{"compound": "Rh₁₂BaSi₆", "space_group": "R3̄m", "method": "r2SCAN meta-GGA", "formation energy per atom [eV per atom]": -0.77}
{"compound": "Sc5S6", "space_group": "C2/m", "method": "r2SCAN meta-GGA", "formation energy per atom [eV per atom]": -2.21}
{"compound": "Al₂Mg₂₈CuNaO₃₂", "space_group": "Cmmm", "method": "r²SCANh", "formation energy per atom [eV per atom]": -2.90}
{"compound": "NaBa4Sb3O12", "space_group": "Im-3m", "method": "r2SCAN meta-GGA", "formation energy per atom [eV per atom]": -2.37}